HSE03 gives a (010)-oriented surface of SrTlO2Br in P21/m (d_slab = 8.7 Å) (remark: doubtful: it includes the strain energy of another functional's geometry) a surface energy per unit area of 0.35 J m-2.
hybrid DFT (HSE06) predicts that the (11-20) surface of TiS in P63/mmc (4.8 Å film) (remark: doubtful: it includes the strain energy of another functional's geometry) has a surface energy per unit area of 1.12 J m-2.
HISS predicts that a (001)-oriented surface of ordered Ta0.8Nb0.2 in I4/m (d_slab = 6.6 Å) (remark: doubtful: it includes the strain energy of another functional's geometry) has a surface energy per unit area of 2.93 J m-2.
DFT (r2SCAN) gives a (100)-oriented surface of FrAuSe in Cmcm (d_slab = 7.3 Å) a surface energy per unit area of 0.16 J m-2.
PET-MAD-S 1.6 (machine-learned potential) gives a (010)-oriented surface of TiRu3P2 in Pmc21 (d_slab = 13.6 Å) a surface energy per unit area of 2.44 J m-2.
N12-SX gives a (010)-oriented surface of Mg3SSe2 in Cc (d_slab = 18.6 Å) (remark: doubtful: it includes the strain energy of another functional's geometry) a surface energy per unit area of 0.54 J m-2.
PET-OMAD-S (machine-learned potential) predicts that a (100)-oriented surface of Tl2HgSnTe4 in I-42m (d_slab = 12.6 Å) has a surface energy per unit area of 0.17 J m-2.
PET-OMat-S (machine-learned potential) gives a (110)-oriented surface of SrMg3La2 in P4/mmm (d_slab = 11.3 Å) a surface energy per unit area of 0.57 J m-2.
PET-MAD-S 1.6 (machine-learned potential) predicts that a (100)-oriented surface of B19′ NiTi (d_slab = 8.4 Å) (remark: doubtful: the cell isn't fully relaxed) has a surface energy per unit area of 2.45 J m-2.
r2SCAN+SOC predicts that a (100)-oriented surface of La3Pd2Si2N3 in I4/mmm (d_slab = 3.9 Å) (remark: doubtful: it includes the strain energy of another functional's geometry) has a surface energy per unit area of 1.07 J m-2.
r2SCAN+D3(BJ) gives a (110)-oriented surface of orthorhombic IrSi (d_slab = 5.6 Å) (remark: doubtful: it includes the strain energy of another functional's geometry) a surface energy per unit area of 2.68 J m-2.
DFT (r2SCAN) gives a (010)-oriented surface of ordered CdSe0.5Te0.5 in Cm (d_slab = 8.9 Å) a surface energy per unit area of 0.25 J m-2.